r2SCAN+rVV10 predicts that CuGa5Te8 (space group C2) (remark: without LO-TO splitting) has a maximum zone-center phonon frequency (no LO-TO splitting) of 227 cm⁻¹.